First-principles data

r2SCAN predicts that Sr3RuO6 (R-3) has a mean Bader basin volume (Sr) of 17.4 Å³, a mean Bader basin volume (Ru) of 9.5 Å³ and a mean Bader basin volume (O) of 16.0 Å³.

r2SCAN gives Sr3Ag3In (C2/m) a mean Bader basin volume (Sr) of 23.2 Å³, a mean Bader basin volume (Ag) of 37.1 Å³ and a mean Bader basin volume (In) of 31.2 Å³.

r2SCAN+U predicts that monoclinic W2CrCuO8 (#15) has a mean Bader basin volume (Cu) of 10.0 Å³, a mean Bader basin volume (Cr) of 7.7 Å³, a mean Bader basin volume (W) of 8.9 Å³ and a mean Bader basin volume (O) of 11.7 Å³.

r2SCAN+U predicts that monoclinic MnTa2P6O21 (#14) has a mean Bader basin volume (Mn) of 9.7 Å³, a mean Bader basin volume (Ta) of 8.9 Å³, a mean Bader basin volume (P) of 2.8 Å³ and a mean Bader basin volume (O) of 16.6 Å³.

r2SCAN gives tetragonal Au12AgMg3 (#123) a mean Bader basin volume (Mg) of 5.6 Å³, a mean Bader basin volume (Ag) of 15.4 Å³ and a mean Bader basin volume (Au) of 20.4 Å³.

r2SCAN+rVV10 predicts that orthorhombic In4Cl3F (#31) has a mean Bader basin volume (In) of 27.3 Å³, a mean Bader basin volume (Cl) of 29.8 Å³ and a mean Bader basin volume (F) of 14.2 Å³.

r2SCAN+rVV10 gives trigonal SnThI6 (#163) a mean Bader basin volume (Th) of 23.2 Å³, a mean Bader basin volume (Sn) of 25.1 Å³ and a mean Bader basin volume (I) of 49.6 Å³.

r2SCAN gives monoclinic Sr3Li4Si2N6 (#12) a mean Bader basin volume (Li) of 3.1 Å³, a mean Bader basin volume (Sr) of 17.0 Å³, a mean Bader basin volume (Si) of 3.6 Å³ and a mean Bader basin volume (N) of 18.7 Å³.

r2SCAN predicts that tetragonal Ag3IrSc4 (#123) has a mean Bader basin volume (Sc) of 11.4 Å³, a mean Bader basin volume (Ir) of 26.9 Å³ and a mean Bader basin volume (Ag) of 26.6 Å³.

r2SCAN+rVV10 predicts that hexagonal Au2Sr2SbP (#187) has a mean Bader basin volume (Sr) of 18.9 Å³, a mean Bader basin volume (Au) of 28.2 Å³, a mean Bader basin volume (Sb) of 31.1 Å³ and a mean Bader basin volume (P) of 27.0 Å³.

r2SCAN predicts that BiSc4TeSe2 (P2/m) has a mean Bader basin volume (Bi) of 38.3 Å³, a mean Bader basin volume (Sc) of 12.2 Å³, a mean Bader basin volume (Te) of 37.4 Å³ and a mean Bader basin volume (Se) of 30.4 Å³.

r2SCAN+rVV10 gives trigonal Rb3N2F9 (#150) a mean Bader basin volume (Rb) of 27.6 Å³, a mean Bader basin volume (N) of 7.2 Å³ and a mean Bader basin volume (F) of 16.3 Å³.